Calculated properties

DFT-r2SCAN gives NaCaIrH6 (space group F-43m) a dimensionless Fröhlich coupling strength for electrons of 2.14, a stabilisation energy of the electron polaron of 88 meV, an electron-polaron mass m_pol of 0.79 m0 and a mean LO phonon frequency ωLO of 40 meV.
r²SCAN+SOC predicts that conduction-band electrons in cristobalite-like germanium diselenide (space group I4̄2d) has a highest power factor normalised by the relaxation time at 600 K with a Seebeck coefficient of magnitude no less than 100 microvolts per K of 19 ×10¹⁰ W/(m K² s).
HSE06+SOC predicts that electrons in SrCuScS3 (space group Cmcm) has a thermoelectric power at 900 K and a carrier density of 1e+18 cm⁻³ of -602 μV K⁻¹, a thermoelectric power at 900 K and a carrier density of 1e+19 cm⁻³ of -404 μV K⁻¹, a thermoelectric power at 900 K and a carrier density of 1e+20 cm⁻³ of -216 μV K⁻¹ and a thermoelectric power at 900 K and a carrier density of 1e+21 cm⁻³ of -78 μV K⁻¹.
r²SCAN+U predicts that CdVO₃ (space group Pnma) (600 K) has a lattice thermal conductivity of 1.9 W m⁻¹ K⁻¹, a lattice thermal conductivity without isotope scattering of 1.9 W m⁻¹ K⁻¹, a lattice thermal conductivity κL for 100 nm grains of 1.6 W m⁻¹ K⁻¹, a phonon thermal diffusivity of 0.68 mm²/s, a constant-volume volumetric heat capacity ρc_v of 2.85 MJ/(m³ K) and an anharmonic phonon linewidth as a percentage of phonon frequency (weighted by heat capacity) of 5.9.
r²SCAN+rVV10 gives Cu2BeSiTe4 (space group I-42m) (at 300 K) an a-axis κph within one 100 nm crystallite of 6.9 W m⁻¹ K⁻¹, a lattice contribution to the thermal conductivity along b within one grain of size 100 nm of 6.9 W m⁻¹ K⁻¹ and a κL along c in a single 100 nm grain of 4.6 W m⁻¹ K⁻¹.
r²SCAN+rVV10 predicts that SrMn2Sb2 (space group P-3m1) (at 300 K) has a median mean free path (MFP) of heat-conducting phonons of 35 nm, a κ-weighted median phonon speed of 1.9 km/s and a median τ of heat-carrying phonons of 19 ps.
r²SCAN+rVV10 gives BaCaZnBi₂ (space group Cmc2₁) (600 K) a κ_lat (a axis) of 1.0 W m⁻¹ K⁻¹, a κL along b of 0.74 W m⁻¹ K⁻¹ and a κL,c of 0.60 W m⁻¹ K⁻¹.
DFT-HSE06 predicts that Sr₂FeN₂ (space group P1̄) has a high-frequency dielectric constant of 5.93, a refractive index of 2.43, a linear birefringence of 0.152, a sub-gap reflectivity R of 0.174 and an electronic polarizability αe of 13.7 Å³ per formula unit.
DFT-r2SCAN gives Sc₁₁Ge₁₀ (space group I4/mmm) a u_rms of Sc along c at 298 K of 0.084 angstrom, an rms thermal displacement of Sc atoms normal to the c axis at 298 K of 0.084 angstrom, a u_rms of Ge along c at 298 K of 0.094 angstrom and an rms thermal displacement of Ge atoms normal to the c axis at 298 K of 0.080 angstrom.
r²SCAN+SOC predicts that ordered AlSb₀.₇₅As₀.₂₅ (space group P4̄3m) (remark: The undoped crystal's own electrons and holes change the coefficient by 10 μV/K or more up to 10¹⁸ per cm³ at 900 K, and the second set's often at heavier doping and lower temperature too. Those values hang on the gap, and on giving electrons and holes the same relaxation time. r2SCAN usually makes a gap too narrow. HSE06 gives these bands a gap of 1.23 eV) has an intrinsic S at T = 600 K (DOS scattering model) of -742 μV K⁻¹ and an intrinsic S at T = 900 K (DOS scattering model) of -471 μV K⁻¹.
r²SCAN+SOC predicts that In₂SnS (space group I4̄2d) (remark: The undoped crystal's own electrons and holes change the coefficient by 10 μV/K or more up to 10¹⁹ per cm³ at 300 K, up to 10²⁰ at 600 K and up to 10²⁰ at 900 K, and the second set's often at heavier doping and lower temperature too. Those values, of which some even have their sign reversed, hang on the gap, and on giving electrons and holes the same relaxation time. r2SCAN can close a real gap. HSE06 gives these bands a gap of 0.25 eV) has a ratio of a-axis electrical conductivity to relaxation time at 300 K without doping of 0.49 ×10¹⁸ per Ω m s, a ratio of a-axis electrical conductivity to relaxation time at 600 K without doping of 1.5 ×10¹⁸ per Ω m s, a ratio of a-axis electrical conductivity to relaxation time at 900 K without doping of 2.9 ×10¹⁸ per Ω m s, an undoped electrical conductivity over relaxation time along the c axis at 300 K of 0.98 ×10¹⁸ per Ω m s, an undoped electrical conductivity over relaxation time along the c axis at 600 K of 2.3 ×10¹⁸ per Ω m s and an undoped electrical conductivity over relaxation time along the c axis at 900 K of 4.1 ×10¹⁸ per Ω m s.
r²SCAN+SOC gives holes in PtGeSeS2 (space group C2/m) (remark: The undoped crystal's own electrons and holes change the coefficient by 10 μV/K or more up to 10¹⁸ per cm³ at 900 K, and the second set's often at heavier doping and lower temperature too. Those values hang on the gap, and on giving electrons and holes the same relaxation time. r2SCAN usually makes a gap too narrow. HSE06 gives these bands a gap of 1.72 eV) a thermoelectric power at 900 K and a carrier density of 1e+18 cm⁻³ of 624 μV K⁻¹, a thermoelectric power at 900 K and a carrier density of 1e+19 cm⁻³ of 453 μV K⁻¹, a thermoelectric power at 900 K and a carrier density of 1e+20 cm⁻³ of 261 μV K⁻¹ and a thermoelectric power at 900 K and a carrier density of 1e+21 cm⁻³ of 110 μV K⁻¹.
r²SCAN+rVV10 predicts that ordered W₀.₇₅Mo₀.₂₅SeS (space group P6̄m2) (remark: without LO-TO splitting) has a top zone-centre optical mode of 429 cm⁻¹.
r²SCAN+rVV10 gives hexagonal boron nitride (600 K) a frequency below which phonons contribute 50% of κL of 583 cm⁻¹ and a frequency below which phonons contribute 90% of κL of 835 cm⁻¹.
DFT-r2SCAN predicts that ZrIrBi (space group F-43m) (at 300 K) has a lattice thermal conductivity of 13 W m⁻¹ K⁻¹, a lattice thermal conductivity without isotope scattering of 13 W m⁻¹ K⁻¹, a lattice thermal conductivity κL for 100 nm grains of 6.5 W m⁻¹ K⁻¹, a phonon thermal diffusivity of 7.0 mm²/s, a constant-volume volumetric heat capacity ρc_v of 1.78 MJ/(m³ K) and an anharmonic phonon linewidth as a percentage of phonon frequency (weighted by heat capacity) of 0.48.
DFT-r2SCAN predicts that Sm₃CuSnS₇ (space group P6₃) has a mean LO phonon frequency ωLO of 32 meV.
DFT-r2SCAN predicts that Ba₂IrO₄ (space group I4/mmm) (remark: has imaginary modes; without LO-TO splitting) has a top zone-centre optical mode of 549 cm⁻¹.
r²SCAN+SOC predicts that Ga₄As₃N (space group P4̄3m) (remark: The undoped crystal's own electrons and holes change the coefficient by 10 μV/K or more up to 10²¹ per cm³ at 300 K, up to 10²¹ at 600 K and up to 10²¹ at 900 K, and the second set's often at heavier doping and lower temperature too. Those values hang on the overlap, and on giving electrons and holes the same relaxation time. r2SCAN can close a real gap. HSE06 gives these bands no gap) has an intrinsic S at T = 300 K (DOS scattering model) of -51 μV K⁻¹, an intrinsic S at T = 600 K (DOS scattering model) of -85 μV K⁻¹ and an intrinsic S at T = 900 K (DOS scattering model) of -81 μV K⁻¹.
r²SCAN+U gives NaLaCoWO₆ (space group P2₁) a Na a-axis RMS displacement at 298 K of 0.122 angstrom, a Na rms displacement from equilibrium along b, ⟨u_b²⟩^(1/2), at 298 K of 0.138 angstrom, a u_rms of Na along c at 298 K of 0.134 angstrom, a La a-axis RMS displacement at 298 K of 0.071 angstrom, a La rms displacement from equilibrium along b, ⟨u_b²⟩^(1/2), at 298 K of 0.074 angstrom and a u_rms of La along c at 298 K of 0.077 angstrom.
DFT-r2SCAN predicts that BiScO3 (space group R3c) (remark: signs depend on the cell's orientation) has an electro-optical coefficient r33 of 12.3 pm/V, an electro-optical coefficient r13 of 9.57 pm/V, an electro-optical coefficient r51 of 8.92 pm/V and an electro-optical coefficient r22 of 2.50 pm/V.
HSE06+SOC gives conduction-band electrons in LaMg₂TaN₄ (space group Pmn2₁) a highest power factor normalised by the relaxation time at 900 K with a Seebeck coefficient of magnitude no less than 100 microvolts per K of 15 ×10¹⁰ W/(m K² s).
DFT-r2SCAN gives LaRhSi₂ (space group Cmcm) an electron-phonon interaction constant λel-ph of 0.70, a relative contribution of the three lowest phonon branches to λ of 33 %, a Tc of 4.3 K, a Tc (anisotropic) of 4.6 K, a Tc^McMillan of 4.8 K and an Allen-Dynes superconducting critical temperature of 5.0 K. As measured, LaRhSi2 (Cmcm) has a superconducting temperature of 3.42 K (oC16 (CeNiSi2 type)).
DFT-r2SCAN gives Zn2Ge2AsP3 (space group C2) a 46 component of the elastic stiffness tensor in Voigt notation of 0.1 GPa.
DFT-r2SCAN gives LaZnInS₃ (space group Pnma) a 1D u_rms(La) at 298 K of 0.097 angstrom, a 1D u_rms(Zn) at 298 K of 0.119 angstrom, a 1D u_rms(In) at 298 K of 0.177 angstrom and a 1D u_rms(S) at 298 K of 0.105 angstrom.
r²SCAN+rVV10 predicts that hexagonal ZIS (space group P3̄m1) (300 K) has a median vg of heat-carrying phonons along the κ_max direction of 1.8 km/s and a median relaxation time τ of the heat carriers in the direction of maximum thermal conductivity of 13 ps.
r²SCAN+SOC gives hole transport in ordered Mg₀.₅Hg₀.₅Se (space group R3m) (remark: The undoped crystal's own electrons and holes change the coefficient by 10 μV/K or more up to 10¹⁸ per cm³ at 600 K and up to 10¹⁹ at 900 K, and the second set's often at heavier doping and lower temperature too. Those values, of which some even have their sign reversed, hang on the gap, and on giving electrons and holes the same relaxation time. r2SCAN usually makes a gap too narrow. HSE06 gives these bands a gap of 1.00 eV) a thermoelectric power at 600 K and a carrier density of 1e+18 cm⁻³ of 586 μV K⁻¹, a thermoelectric power at 600 K and a carrier density of 1e+19 cm⁻³ of 410 μV K⁻¹, a thermoelectric power at 600 K and a carrier density of 1e+20 cm⁻³ of 229 μV K⁻¹ and a thermoelectric power at 600 K and a carrier density of 1e+21 cm⁻³ of 90 μV K⁻¹.
DFT-r2SCAN predicts that Ru₂ZrSi (space group Fm3̄m) has an averaged Ru self-IFC of 223 N/m, an averaged Zr self-IFC of 281 N/m and an averaged Si self-IFC of 116 N/m.
r²SCAN+SOC predicts that conduction-band electrons in Ba₃Hf₂TiO₉ (space group P3̄m1) has a thermoelectric power at 600 K and a carrier density of 1e+18 cm⁻³ of -723 μV K⁻¹, a thermoelectric power at 600 K and a carrier density of 1e+19 cm⁻³ of -525 μV K⁻¹, a thermoelectric power at 600 K and a carrier density of 1e+20 cm⁻³ of -330 μV K⁻¹ and a thermoelectric power at 600 K and a carrier density of 1e+21 cm⁻³ of -151 μV K⁻¹.
r²SCAN+SOC gives holes in BaAu2Se2 (space group I41/amd) a thermoelectric power at 600 K and a carrier density of 1e+18 cm⁻³ of 653 μV K⁻¹, a thermoelectric power at 600 K and a carrier density of 1e+19 cm⁻³ of 455 μV K⁻¹, a thermoelectric power at 600 K and a carrier density of 1e+20 cm⁻³ of 261 μV K⁻¹ and a thermoelectric power at 600 K and a carrier density of 1e+21 cm⁻³ of 90 μV K⁻¹.
r²SCAN+SOC predicts that conduction-band electrons in K₂AgSb (space group Cmcm) has a highest power factor normalised by the relaxation time at 300 K with a Seebeck coefficient of magnitude no less than 100 microvolts per K of 3.7 ×10¹⁰ W/(m K² s) and a highest power factor normalised by the relaxation time at 600 K with a Seebeck coefficient of magnitude no less than 100 microvolts per K of 12 ×10¹⁰ W/(m K² s).
r²SCAN+rVV10 and r²SCAN gives GePO₃F (space group P2₁/c) a dimensionless Fröhlich coupling strength for electrons of 2.76, a stabilisation energy of the electron polaron of 172 meV, an electron-polaron mass m_pol of 1.4 m0, a Fröhlich coupling constant α for holes of 4.81, a hole polaron binding energy of 310 meV and a mean LO phonon frequency ωLO of 60 meV.
DFT-r2SCAN gives Mo5B2P (space group I4/mcm) a ħω_p,a of 5.0 eV and a plasma energy along the c axis of 5.1 eV.